{"compound": "As dangling bond (backed by two Ga and one In) with added OH near the interface of Al2O3 on In0.5Ga0.5As(110)", "system": "interface 1 (upper (110) face of In0.5Ga0.5As under Al2O3), 0.6 Å into In0.5Ga0.5As", "method": "r2SCAN", "remark": "one site in one model; the defect moves or rebonds away from this site; the site was built around H, so may be tight; a lower structure may be missing; the passivant doesn't stay bonded at the defect; its depth differs with its charge; not checked against measurements", "passivation reaction energy (negative if exothermic) exchanging atoms with O2 molecules and H2 molecules (Fermi level at mid-gap of In0.5Ga0.5As) [eV]": -3.15, "passivation reaction energy (negative if exothermic) from H2O, releasing 1/2 H2 (Fermi level at mid-gap of In0.5Ga0.5As) [eV]": -0.67}
{"compound": "near-interface Ga dangling bond (N3 backbonds) + OH, SiO2 on polar GaN", "system": "0.7 Å deep in GaN, interface 1, Ga-face (0001) GaN/SiO2", "method": "r2SCAN", "remark": "one site in one model; the site was built around H, so may be tight; a lower structure may be missing; the passivant also bonds to other atoms; its depth differs with its charge; not checked against measurements", "passivation reaction energy (negative if exothermic) exchanging atoms with O2 molecules and H2 molecules (Fermi level at mid-gap of GaN) [eV]": -3.08, "passivation reaction energy (negative if exothermic) from H2O, releasing 1/2 H2 (Fermi level at mid-gap of GaN) [eV]": -0.60}
{"compound": "N vacancy with added OH near the interface of Si3N4 on the polar faces of GaN", "system": "1.4 Å deep in GaN, interface 1, Ga-face (0001) GaN/Si3N4", "method": "r2SCAN", "remark": "one site in one model; the passivant doesn't stay bonded at the defect; includes a wider rearrangement of the stack; not checked against measurements", "passivation reaction energy (negative if exothermic) exchanging atoms with O2 molecules and H2 molecules (Fermi level at mid-gap of GaN) [eV]": -4.03, "passivation reaction energy (negative if exothermic) from H2O, releasing 1/2 H2 (Fermi level at mid-gap of GaN) [eV]": -1.55}